DFT results

formula; symmetry; case; theory; remark; surface formation energy [J m-2]
SrCu2Sb2(100); P4/nmm; 4.5 Å thin film; CHGNet 0.3.0 (machine-learned potential); -; 0.31
NiZnSe2(11-20); R-3m; 5.4 Å thin film; r²SCAN; -; 0.69
MnFe2Ni(110); Pmmm; 4.1 Å thin film; GGA-PBE; -; 2.36
w-boron nitride(10-10); P6_3mc; 6.6 Å thin film; GGA-PBEsol; doubtful: it includes the strain energy of another functional's geometry; 1.20
zircon-type lutetium orthovanadate(110); I4_1/amd; 7.5 Å thin film; GGA-PBE; -; 0.75
InN; F-43m; (110) surface, 7.1 Å film; GGA-PBE; -; 1.26
NaSb(001); P2_1/c; 16.4 Å thin film; GGA-PBEsol; -; 0.23
Cd2SeTe; P3m1; (11-20) surface, 8.9 Å film; r²SCAN; -; 0.24